Simulation summary

LAK on r2SCAN geometries predicts that cubic ZnS (F-43m) with Al on 3.12% of the Zn sites (8.0×10²⁰ cm⁻³) (periodic array of neutral dopants, at the undoped r2SCAN lattice, no spin-orbit coupling) (remark: the same calculation in HSE06 missed its lab check) has a theoretical change in the band gap (undoped host with as many electrons in jellium) of -0.001 eV.
LAK on r2SCAN geometries predicts that Zn₂SnO₄ (P₄₁₂₂) with Mo at 3.12% of the Zn positions and a dopant density of 7.7×10^20 cm^-3 (periodic array of neutral dopants, site beside 6 O, at the undoped r2SCAN lattice, no spin-orbit coupling) (remark: the same calculation in HSE06 missed its lab check) has a theoretical change in the band gap (undoped host with as many electrons in jellium) of -0.004 eV, a rise of the absorption edge (undoped host with as many electrons in jellium) of 0.940 eV, an optical effective mass (undoped host with as many electrons in jellium) of 0.399 m_e and a unscreened plasma energy (undoped host with as many electrons in jellium) of 1.63 eV.
r2SCAN gives F-43m GaSb containing 2.7×10²⁰ cm⁻³ of Te_Sb defects (1.56% of Sb sites) (periodic array of neutral dopants, at the undoped r2SCAN+rVV10 lattice, no spin-orbit coupling) (remark: the same calculation in HSE06 missed its lab check) a theoretical change in the band gap (undoped host with as many electrons in jellium) of 0.000 eV.
TASK on r2SCAN geometries predicts that F-43m GaSb containing 2.7×10²⁰ cm⁻³ of Si_Sb defects (1.56% of Sb sites) (periodic array of neutral dopants, at the undoped r2SCAN+rVV10 lattice, no spin-orbit coupling) (remark: the same calculation in HSE06 missed its lab check) has a theoretical change in the band gap (undoped host with as many holes in jellium) of 0.000 eV, a rise of the absorption edge (undoped host with as many holes in jellium) of 0.321 eV, an optical effective mass (undoped host with as many holes in jellium) of 0.293 m_e and a unscreened plasma energy (undoped host with as many holes in jellium) of 1.14 eV.
r2SCAN gives orthorhombic MgZnO₂ (Pmc2₁) doped with Cl at 1.56% of the O sites, i.e. 6.6×10²⁰ Cl per cm³ (ordered alloy, periodic array of neutral dopants, site beside 2 Mg and 2 Zn, at the undoped r2SCAN lattice, site symmetry m, no spin-orbit coupling) (remark: the same calculation in HSE06 missed its lab check; another form is close in energy, and other methods may prefer it) a theoretical change in the band gap (undoped host with as many electrons in jellium) of -0.014 eV, a rise of the absorption edge (undoped host with as many electrons in jellium) of 0.747 eV, an optical effective mass (undoped host with as many electrons in jellium) of 0.438 m_e and a unscreened plasma energy (undoped host with as many electrons in jellium) of 1.44 eV.
r2SCAN gives Si-doped GaAlAs₂ (P-4m2, 3.12% of Ga sites substituted, 3.4×10²⁰ cm⁻³) (ordered alloy, periodic array of neutral dopants, at the undoped r2SCAN lattice, no spin-orbit coupling) (remark: the same calculation in HSE06 missed its lab check) a theoretical change in the band gap (undoped host with as many electrons in jellium) of -0.002 eV.
r2SCAN gives Zr-substituted In₂O₃ (Ia-3, 1.56% of In atoms replaced, dopant density 4.8×10²⁰ cm⁻³) (periodic array of neutral dopants, site beside 6 O, at the undoped r2SCAN lattice, site symmetry 2, no spin-orbit coupling) (remark: the same calculation in HSE06 missed its lab check; another form is close in energy, and other methods may prefer it) a theoretical change in the band gap (undoped host with as many electrons in jellium) of -0.009 eV, a rise of the absorption edge (undoped host with as many electrons in jellium) of 0.846 eV, an optical effective mass (undoped host with as many electrons in jellium) of 0.329 m_e and a unscreened plasma energy (undoped host with as many electrons in jellium) of 1.41 eV.
r2SCAN predicts that F-43m AlSb containing 5.4×10²⁰ cm⁻³ of Te_Sb defects (3.12% of Sb sites) (periodic array of neutral dopants, at the undoped r2SCAN+rVV10 lattice, no spin-orbit coupling) (remark: the same calculation in HSE06 missed its lab check) has a theoretical change in the band gap (undoped host with as many electrons in jellium) of -0.008 eV.
LAK on r2SCAN+rVV10 geometries predicts that 2H-stacked MoSe₂ (P63/mmc) in which zirconium substitutes for 4.17% of the molybdenum atoms (impurity density 6.7×10²⁰ cm⁻³) (bulk layered crystal, periodic array of neutral dopants, at the undoped r2SCAN+rVV10 lattice, no spin-orbit coupling) (remark: the same calculation in HSE06 missed its lab check) has a theoretical change in the band gap (undoped host with as many holes in jellium) of 0.003 eV.